First-principles data

At the DFT (r2SCAN) level, ZrO<sub>2</sub>, tetragonal, S.G. P42/nmc, cation sites 6.25% Sc and 3.12% W (relaxed lattice parameters and positions (zero stress), one Zr<sub>29</sub>Sc<sub>2</sub>WO<sub>64</sub> SQS, no configurational averaging) (remark: the same calculation in r2SCAN+rVV10 missed its lab check; the cell is held, and may deform if free) shows a mean static permittivity (at fixed strain) of 54.8, a lowest principal static permittivity (at fixed strain) of 19.3, a middle principal static permittivity (at fixed strain) of 66.3 and a highest principal static permittivity (at fixed strain) of 78.9. At the DFT-PBEsol level, perovskite BaTiO3 with 1 In for Ti and 1 F for O in 8 formula units (lowest arrangement found, stress-free, space group P1, pseudocubic axes a ≤ b ≤ c, single domain at 0 K and fixed strain) (remark: the same calculation in r2SCAN+rVV10 missed its lab check; the cell is polar, so this may be a frozen ferroelectric's response) shows a mean static permittivity of 39.1, a static permittivity along a of 47.2, a static permittivity along b of 33.6 and a static permittivity along c of 36.4. At the DFT-PBEsol level, (Zn, Nb) co-doped BaZrO<sub>3</sub> perovskite (1 Zn and 2 Nb on Zr sites per 8 f.u.) (lowest-energy ordering found, zero-stress cell, space group P4/m, pseudocubic lattice parameters a ≤ b ≤ c, single domain at 0 K under fixed strain) (remark: the same calculation in r2SCAN+rVV10 missed its lab check) shows a mean static permittivity of 81.5, a static permittivity along a of 72.1, a static permittivity along b of 86.2 and a static permittivity along c of 86.2. According to DFT (LDA), monoclinic HfO<sub>2</sub>, space group P21/c, with Sc on 6.25% and P on 6.25% of cation sites (relaxed lattice parameters and positions (zero stress), one Hf<sub>28</sub>Sc<sub>2</sub>P<sub>2</sub>O<sub>64</sub> SQS, no configurational averaging) has a mean static permittivity (at fixed strain) of 16.8, a lowest principal static permittivity (at fixed strain) of 14.2, a middle principal static permittivity (at fixed strain) of 16.5 and a highest principal static permittivity (at fixed strain) of 19.6. According to hybrid DFT (HSE06), polar orthorhombic (Pca21) Hf0.5Zr0.5O2 with Ca on 3.12% of the cation sites and Ta on 6.25% of the cation sites (stress-free, one quasi-random Zr15Hf14Ta2CaO64 cell) has a mean static permittivity (at fixed strain) of 23.3, a static permittivity along the long axis a (at fixed strain) of 20.2, a static permittivity along b (at fixed strain) of 25.5 and a static permittivity along the polar axis c (at fixed strain) of 24.2. According to DFT-PBEsol, a Ruddlesden-Popper Sr<sub>5</sub>Ti<sub>4</sub>O<sub>13</sub> supercell (2 f.u.) containing 1 La on the Sr sublattice and 1 Al on the Ti sublattice (lowest-energy arrangement found, stress-free, space group P1, axes of the ideal Ruddlesden-Popper cell with a ≤ b, single domain at 0 K, clamped strain) (remark: the same calculation in r2SCAN+rVV10 missed its lab check; functionals disagree on whether it's polar; the cell is polar, so this may be a frozen ferroelectric's response) has a mean static permittivity of 143, a static permittivity along a of 165, a static permittivity along b of 228 and a static permittivity along c of 36.8. According to DFT (LDA), anatase TiO2 with 1 Mg for Ti and 2 Sb for Ti in 16 formula units (lowest arrangement found, stress-free, space group C2, the ideal anatase cell's axes a ≤ b, single domain at 0 K and fixed strain) (remark: the same calculation in r2SCAN+rVV10 missed its lab check) has a mean static permittivity of 34.6, a static permittivity along a of 41.0, a static permittivity along b of 41.0 and a static permittivity along c of 21.9. At the DFT (r2SCAN) level, N-doped monoclinic Hf<sub>0.5</sub>Zr<sub>0.5</sub>O<sub>2</sub> (P21/c) with N on 3.12% of anion sites and charge-compensating vacancies on 1.56% of O sites (Hf<sub>16</sub>Zr<sub>16</sub>O<sub>61</sub>N<sub>2</sub> SQS supercell, one configuration, matched to the polar phase's (111) plane at -2% biaxial strain, own lowest-energy orientation) (remark: not checked against measurements; the monoclinic phase is strongly distorted) shows a mean static permittivity (at fixed strain) of 21.5, a static permittivity normal to the film (at fixed strain, with its long axis at about 55° to the film's normal, its twofold axis at about 55° to the film's normal and the normal within its acute angle) of 20.5, a mean optical permittivity of 4.78, a lowest principal static permittivity (at fixed strain) of 16.4, a middle principal static permittivity (at fixed strain) of 21.5 and a highest principal static permittivity (at fixed strain) of 26.5. At the r2SCAN+rVV10 level, m-ZrO<sub>2</sub> (P21/c) with 1.56% N and 1.56% H on the anion sublattice (Zr<sub>32</sub>O<sub>62</sub>NH cell at its equilibrium lattice parameters) shows a mean static permittivity (at fixed strain) of 19.6, a lowest principal static permittivity (at fixed strain) of 16.3, a middle principal static permittivity (at fixed strain) of 20.7 and a highest principal static permittivity (at fixed strain) of 21.9. At the DFT (LDA) level, Hf<sub>0.5</sub>Zr<sub>0.5</sub>O<sub>2</sub>:Gd,Ge (P21/c monoclinic), Gd on 6.25% and Ge on 3.12% of cation sites, compensating vacancies on 1.56% of O sites (relaxed lattice parameters and positions (zero stress), one Zr<sub>15</sub>Hf<sub>14</sub>Gd<sub>2</sub>GeO<sub>63</sub> SQS, no configurational averaging) shows a mean static permittivity (at fixed strain) of 18.3, a lowest principal static permittivity (at fixed strain) of 15.2, a middle principal static permittivity (at fixed strain) of 19.0 and a highest principal static permittivity (at fixed strain) of 20.6. According to r2SCAN+rVV10, monoclinic (P21/c) HfO2 with Lu on 6.25% of the cation sites and compensating vacancies on 1.56% of the O sites (clamped to the polar phase's (001) plane at +2% biaxial strain, in its own lowest orientation, one quasi-random Hf30Lu2O63 cell) (remark: not checked against measurements) has a mean static permittivity (at fixed strain) of 16.9, a static permittivity normal to the film (at fixed strain, with its long axis in the film's plane and its twofold axis in the film's plane) of 19.1, a mean optical permittivity of 4.51, a lowest principal static permittivity (at fixed strain) of 14.4, a middle principal static permittivity (at fixed strain) of 17.3 and a highest principal static permittivity (at fixed strain) of 19.2. At the hybrid DFT (HSE06) level, monoclinic HfO<sub>2</sub>, space group P21/c, with Mg on 6.25% and Mo on 6.25% of cation sites (relaxed lattice parameters and positions (zero stress), one Hf<sub>28</sub>Mg<sub>2</sub>Mo<sub>2</sub>O<sub>64</sub> SQS, no configurational averaging) shows a mean static permittivity (at fixed strain) of 19.1, a lowest principal static permittivity (at fixed strain) of 15.3, a middle principal static permittivity (at fixed strain) of 20.3 and a highest principal static permittivity (at fixed strain) of 21.8. According to hybrid DFT (HSE06), polar orthorhombic (Pca2_1) ZrO<sub>2</sub>, Y on 3.12% of cation sites, Gd on 3.12% of cation sites, compensating O vacancies on 1.56% of O sites (relaxed lattice parameters and positions (zero stress), one Zr<sub>30</sub>YGdO<sub>63</sub> SQS, no configurational averaging) has a mean static permittivity (at fixed strain) of 25.1, a static permittivity along the long axis a (at fixed strain) of 21.0, a static permittivity along b (at fixed strain) of 26.4 and a static permittivity along the polar axis c (at fixed strain) of 28.0. According to hybrid DFT (HSE06), Hf<sub>0.5</sub>Zr<sub>0.5</sub>O<sub>2</sub>, tetragonal, S.G. P42/nmc, cation sites 9.38% Sc and 9.38% P (relaxed lattice parameters and positions (zero stress), one Hf<sub>13</sub>Zr<sub>13</sub>Sc<sub>3</sub>P<sub>3</sub>O<sub>64</sub> SQS, no configurational averaging) (remark: the same calculation in r2SCAN+rVV10 missed its lab check; the tetragonal cell is distorted, and is tetragonal only on average; the cell is held, and may deform if free) has a mean static permittivity (at fixed strain) of 31.7, a lowest principal static permittivity (at fixed strain) of 22.7, a middle principal static permittivity (at fixed strain) of 31.3 and a highest principal static permittivity (at fixed strain) of 41.1. At the DFT-PBEsol level, SrZrO<sub>3</sub> (perovskite, 8 f.u.) with In-for-Zr substitution (×2) and O vacancy (×1) (lowest-energy config. found, stress = 0, SG Pm, pseudocubic a ≤ b ≤ c, single domain, 0 K, const. strain) (remark: the same calculation in r2SCAN+rVV10 missed its lab check) shows a mean static permittivity of 29.4, a static permittivity along a of 33.7, a static permittivity along b of 26.9 and a static permittivity along c of 27.5. According to hybrid DFT (HSE06), tetragonal (P42/nmc) ZrO2 with Ge on 6.25% of the cation sites and Sn on 6.25% of the cation sites (stress-free, one quasi-random Zr28Ge2Sn2O64 cell) (remark: the same calculation in r2SCAN+rVV10 missed its lab check; the tetragonal cell is distorted, and is tetragonal only on average; the cell is held, and may deform if free; functionals disagree widely) has a mean static permittivity (at fixed strain) of 30.5, a lowest principal static permittivity (at fixed strain) of 17.1, a middle principal static permittivity (at fixed strain) of 35.7 and a highest principal static permittivity (at fixed strain) of 38.7. At the r2SCAN+rVV10 level, tetragonal (P42/nmc) Hf0.5Zr0.5O2 with Mg on 3.12% of the cation sites, compensating vacancies on 1.56% of the O sites and uncompensated vacancies on 1.56% of the O sites (stress-free, one quasi-random Zr16Hf15MgO62 cell) (remark: this method missed its lab check; the cell is held, and may deform if free; linear only in small fields; functionals disagree widely; the atoms moved further after the cell was relaxed, which leaves some stress) shows a mean static permittivity (at fixed strain) of 94.6, a lowest principal static permittivity (at fixed strain) of 19.0, a middle principal static permittivity (at fixed strain) of 59.1 and a highest principal static permittivity (at fixed strain) of 205.7. According to DFT (LDA), monoclinic HfO<sub>2</sub> (P21/c) alloyed with Ce at 12.5% of the metal sites (Hf<sub>28</sub>Ce<sub>4</sub>O<sub>64</sub> SQS supercell, one configuration, matched to the polar phase's (001) plane at -2% biaxial strain, own lowest-energy orientation) (remark: not checked against measurements; the monoclinic phase is strongly distorted) has a mean static permittivity (at fixed strain) of 19.6, a static permittivity normal to the film (at fixed strain, with its long axis along the film's normal and its twofold axis in the film's plane) of 18.0, a mean optical permittivity of 5.31, a lowest principal static permittivity (at fixed strain) of 17.8, a middle principal static permittivity (at fixed strain) of 18.3 and a highest principal static permittivity (at fixed strain) of 22.7. At the r2SCAN+rVV10 level, polar o-HfO<sub>2</sub> co-doped with cation-site Al (3.12%) and anion-site H (1.56%) (relaxed lattice parameters and positions (zero stress), one Hf<sub>31</sub>AlO<sub>63</sub>H SQS, no configurational averaging) shows a mean static permittivity (at fixed strain) of 21.0, a static permittivity along the long axis a (at fixed strain) of 18.5, a static permittivity along b (at fixed strain) of 22.8 and a static permittivity along the polar axis c (at fixed strain) of 21.6. According to DFT-PBEsol, rutile TiO<sub>2</sub> codoped with 2 Sc_Ti and 1 Mo_Ti per 16 f.u. (clamped single-domain crystal at 0 K, lowest-energy atomic arrangement found, optimized at zero stress, space group Cm, referred to ideal rutile axes a ≤ b) (remark: the same calculation in r2SCAN+rVV10 missed its lab check; the rutile cell can't hold a distortion that may lower it; a very soft mode makes the permittivity uncertain along one axis; functionals disagree over twofold along one direction; functionals give different space groups; the cell is polar, so this may be a frozen ferroelectric's response; undoped rutile TiO2 comes out much too soft) has a mean static permittivity of 990, a static permittivity along a of 610, a static permittivity along b of 600 and a static permittivity along c of 1750. At the DFT (r2SCAN) level, O-deficient Sr-doped monoclinic HfO<sub>2</sub> (P21/c), 3.12% of cations replaced by Sr, 1.56% of O sites vacant to balance the dopant and 3.12% more vacant and uncompensated (relaxed lattice parameters and positions (zero stress), one Hf<sub>31</sub>SrO<sub>61</sub> SQS, no configurational averaging) (remark: not checked against measurements) shows a mean static permittivity (at fixed strain) of 18.0, a mean optical permittivity of 4.92, a lowest principal static permittivity (at fixed strain) of 15.0, a middle principal static permittivity (at fixed strain) of 18.8 and a highest principal static permittivity (at fixed strain) of 20.3. According to r2SCAN+rVV10, tetragonal (P42/nmc) ZrO2 with Nd on 6.25% of the cation sites and compensating vacancies on 1.56% of the O sites (clamped to the polar phase's (001) plane at 0% biaxial strain, in its own lowest orientation, one quasi-random Zr30Nd2O63 cell) (remark: this method missed its lab check) has a mean static permittivity (at fixed strain) of 43.8, a static permittivity normal to the film (at fixed strain, with its fourfold axis in the film's plane) of 52.8, a lowest principal static permittivity (at fixed strain) of 20.7, a middle principal static permittivity (at fixed strain) of 48.0 and a highest principal static permittivity (at fixed strain) of 62.5. According to DFT-PBEsol, Be-doped tetragonal (P42/nmc) HfO<sub>2</sub> with Be on 3.12% of cation sites and compensating vacancies on 1.56% of O sites (Hf<sub>31</sub>BeO<sub>63</sub> SQS supercell, one configuration, matched to the polar phase's (111) plane at -2% biaxial strain, own lowest-energy orientation) (remark: the same calculation in r2SCAN+rVV10 missed its lab check; the tetragonal cell is distorted, and is tetragonal only on average) has a mean static permittivity (at fixed strain) of 29.4, a static permittivity normal to the film (at fixed strain, with its fourfold axis at about 55° to the film's normal) of 31.2, a lowest principal static permittivity (at fixed strain) of 20.2, a middle principal static permittivity (at fixed strain) of 33.9 and a highest principal static permittivity (at fixed strain) of 34.2. According to DFT-PBEsol, polar orthorhombic (Pca21) ZrO2 with Sn on 6.25% of the cation sites ((111) film at 0% biaxial strain, one quasi-random Zr30Sn2O64 cell) (remark: not checked against measurements) has a mean static permittivity (at fixed strain) of 26.2, a static permittivity normal to the film (at fixed strain) of 25.7, a mean optical permittivity of 5.50, a static permittivity along the long axis a (at fixed strain) of 22.1, a static permittivity along b (at fixed strain) of 28.2 and a static permittivity along the polar axis c (at fixed strain) of 28.2.